Simulation summary

Task: estimate the DFT-r2SCAN result for Ag₂GaBO₄ (I4̄) ((001)-plane biaxial strain: +1.5%).
Answer: softest optical mode frequency at q = 0 (negative if unstable) 64.99 cm⁻¹

Q: What does DFT-PBEsol give for Li₂GaAlSe₂S₂ (C2)?
A: The softest optical mode frequency at q = 0 (negative if unstable) is 88.91 cm⁻¹.

Task: estimate the DFT-PBEsol result for Ba₂PdGa (R3m).
Answer: softest optical mode frequency at q = 0 (negative if unstable) 49.85 cm⁻¹

Q: What does rVV10 give for Y₂SiBr₂ (R3̄m)?
A: The softest optical mode frequency at q = 0 (negative if unstable) is 74.42 cm⁻¹.

Task: estimate the DFT (LDA) result for GaSbSSe₂ (P3m1).
Answer: softest optical mode frequency at q = 0 (negative if unstable) 25.02 cm⁻¹

Task: estimate the DFT-HSE06 result for MgPtAgIn (F-43m) (on the lattice of MgPtCuIn).
Answer: softest optical mode frequency at q = 0 (negative if unstable) 103.4 cm⁻¹

Task: estimate the SevenNet-l3i5 (machine-learned potential) result for RbCuSe (P6̄m2).
Answer: softest optical mode frequency at q = 0 (negative if unstable) 65.06 cm⁻¹

Q: What does SevenNet-l3i5 (machine-learned potential) give for Mg₃HgTe₄ (Cmmm)?
A: The softest optical mode frequency at q = 0 (negative if unstable) is 14.13 cm⁻¹.

Q: What does PET-OMat-S (machine-learned potential) give for NiGaSb (R3̄m)?
A: The softest optical mode frequency at q = 0 (negative if unstable) is 61.08 cm⁻¹.

Task: estimate the DFT-PBEsol result for HfTaCd (P4/nmm).
Answer: softest optical mode frequency at q = 0 (negative if unstable) 67.78 cm⁻¹, 300 K lattice-scattering resistivity in the basal plane 29.79 μΩ cm, phonon-induced electrical resistivity in the c direction at 300 K 67.59 μΩ cm, λ 0.589 and electron mean free path at 300 K 5.205 nm

Task: estimate the DFT-PBEsol result for InGa₂NAs₂ (Imm2) (shear strain of +2.25% between the [100] and [001] directions).
Answer: softest optical mode frequency at q = 0 (negative if unstable) 54.40 cm⁻¹

Task: estimate the PET-OMat-S+D3(BJ) (machine-learned potential) result for methane (CH₄) (I4̄3m) (external pressure of 0.5 GPa).
Answer: softest optical mode frequency at q = 0 (negative if unstable) 200.5 cm⁻¹

Task: estimate the PET-OMat-S (machine-learned potential) result for Ca3WO6 (P21/c) (+2.4% biaxial strain in the (100) plane, other dimensions held).
Answer: softest optical mode frequency at q = 0 (negative if unstable) 67.31 cm⁻¹

Q: What does MACE-MPA-0 (machine-learned potential) give for Nb₄Ni (C2/m)?
A: The softest optical mode frequency at q = 0 (negative if unstable) is 78.33 cm⁻¹.

Task: estimate the DFT-PBEsol result for Z-phase NbCrN.
Answer: softest optical mode frequency at q = 0 (negative if unstable) 139.1 cm⁻¹

Q: What does SG4 give for Mn₂FeNi (Pmm2)?
A: The softest optical mode frequency at q = 0 (negative if unstable) is 146.7 cm⁻¹.

Q: What does DFT-HSE06 give for cobalt monosilicide (CoSi) (Pnma)?
A: The softest optical mode frequency at q = 0 (negative if unstable) is 139.2 cm⁻¹.

Task: estimate the SevenNet-0 (machine-learned potential) result for CoCuPd8 (Cmmm) (at 6 GPa).
Answer: softest optical mode frequency at q = 0 (negative if unstable) 84.92 cm⁻¹

Task: estimate the DFT-HSE06 result for InAl₃PSb₃ (R3m) (-3% strain along the [112̄0] axis, no transverse cell relaxation).
Answer: softest optical mode frequency at q = 0 (negative if unstable) 41.56 cm⁻¹

Task: estimate the PET-OMat-S (machine-learned potential) result for Ge₄As₇N (R3).
Answer: softest optical mode frequency at q = 0 (negative if unstable) 37.11 cm⁻¹

Q: What does DFT-HSE06 give for Cu3Ag (I4/mmm)?
A: The softest optical mode frequency at q = 0 (negative if unstable) is 111.5 cm⁻¹.

Task: estimate the rigid-ion Morse (force field) result for Mg₂ZrO₄ (Imma).
Answer: softest optical mode frequency at q = 0 (negative if unstable) 139.1 cm⁻¹

Q: What does r2SCAN+D3(BJ) give for ZrAs₂O₆F₂ (P3̄m1) (external pressure of 6 GPa) (remark: doubtful: two programs disagree under rVV10)?
A: The softest optical mode frequency at q = 0 (negative if unstable) is 67.74 cm⁻¹.

Q: What does PET-OMAD-S (machine-learned potential) give for HfScB₄ (P6/mmm)?
A: The softest optical mode frequency at q = 0 (negative if unstable) is 210.1 cm⁻¹.